First-principles data

With DFT-r2SCAN, we obtain for an In atom (bonded to 5 O; 2.92 Å from the defect) at interstitial H (charge +1; as a hydroxyl; nearest metals Ga at 2.4 Å, In at 2.5 Å, In at 2.7 Å, In at 2.9 Å and In at 3.0 Å) in amorphous InGaZnO4 (remark: such values missed their lab check, which had only other elements; a learned potential made the glass; the sign means little, as η is near 1) a ¹¹⁵In nuclear quadrupole coupling constant (C_Q) of 287 MHz and an asymmetry η$_Q$ of the quadrupole coupling tensor of 0.97.
With ωB97M-V//r2SCAN+rVV10, we obtain for butane adsorbed on α-cristobalite SiO2(101) with 4.9 single silanols per nm² (intact molecule, surface coverage 0.61 nm^-2) (remark: the same calculation in r2SCAN+rVV10 missed its lab check) an adsorption energy, negative when adsorption is favourable of -0.39 eV.